DFT results

Crystal & Symmetry & Case & Method & Remark & Surface energy [J/m²] \\
\hline
cubic FePd$_{6}$Au & Fm$\bar{3}$m & (100) slab & DFT (r2SCAN) & - & 1.6 \\
hexagonal Y$_{4}$Mn$_{3}$Al$_{5}$ & P$\bar{6}$m2 & (11$\bar{2}$2) slab & DFT (r2SCAN) & - & 1.4 \\
Fe3Ga2Ge & P6/mmm & (10-10) surface & DFT (r2SCAN) & - & 1.6 \\
V3Mn20C6 & I4/mmm & (110) surface & DFT (r2SCAN) & - & 2.1 \\
monoclinic LiGaI$_{4}$ (lithium tetraiodogallate) & P2$_{1}$/c & (011) slab & r2SCAN+rVV10 & - & 0.1 \\
cubic Zn$_{2}$Co$_{3}$AlS$_{8}$ & P$\bar{4}$3m & (110) slab, non-spin-polarized & DFT (r2SCAN) & may be polar & 1.0 \\
cubic MoMn & Fd$\bar{3}$m & (210) slab & DFT (PBEsol) & - & 3.1 \\
LiGaGeSiN4 & I-4 & (102) surface & DFT (r2SCAN) & - & 2.3 \\
trigonal Ni$_{4}$RhIn & P3m1 & (01$\bar{1}$2) slab & DFT (r2SCAN) & - & 1.7 \\
V12Cu3Ga4AlN4 & R3 & (02-21) surface & DFT (r2SCAN) & - & 2.5 \\
tetragonal V$_{3}$O$_{4}$ & I4/mmm & (001) slab & DFT (r2SCAN) & - & 1.4 \\
Ni12OsTa7Te12 & P2/m & (001) surface, no spin & r2SCAN+rVV10 & - & 0.2 \\